Calculated properties

At the DFT-r2SCAN level, an O atom (bonded to 3 Ga at 1.83 to 1.89 Å) (the lower in coupling of 2 such) in amorphous gallium-zinc oxide (5:1 Ga:Zn) (quenched sample no. 6, free of defects) (remark: such values missed their lab check; a learned potential made the glass) shows a ¹⁷O quadrupolar coupling constant C_Q of 5.78 MHz and a quadrupole asymmetry parameter η of 0.40.
At the LAK on r²SCAN geometries level, an O atom (bonded to 2 In and 1 Zn; 2.57 Å from the defect) at interstitial H (charge +1; as a hydroxyl; nearest metals Zn at 2.4 Å, In at 2.5 Å, Zn at 2.5 Å, In at 2.6 Å and Zn at 3.0 Å) in amorphous indium-zinc oxide (1:3 In:Zn) (remark: such values missed their lab check; a learned potential made the glass) shows a ¹⁷O quadrupolar coupling constant C_Q of 4.37 MHz.
According to DFT-r2SCAN, an O atom (bonded to 1 In, 1 Ga and 1 Zn at 1.81 to 2.06 Å) in amorphous 1:2:1 indium-gallium-zinc oxide (quenched sample no. 6, free of defects) (remark: such values missed their lab check; a learned potential made the glass; the sign means little, as η is near 1) has a ¹⁷O quadrupolar coupling constant C_Q of -4.91 MHz and a quadrupole asymmetry parameter η of 0.90.
At the HSE06 on r²SCAN geometries level, an O atom (bonded to 3 In and 1 Zn; 3.06 Å from the defect) at an O vacancy holding two H (charge 0; as two H on metals; the missing O was bonded to 3 In and 1 Zn; nearest metals In at 2.0 Å, In at 2.1 Å, In at 2.4 Å, Zn at 2.7 Å and In at 3.3 Å) in amorphous indium-zinc oxide (2:1 In:Zn) (remark: such values missed their lab check; a learned potential made the glass) shows a ¹⁷O quadrupolar coupling constant C_Q of -3.76 MHz.